First-principles data

Q: What does DFT (PBEsol) give for Al5Ir2Ta (space group I4/mmm, #139) (keeping the TaCo2Al5 lattice)?
A: The theoretical VBM–CBM gap is 0.00 eV.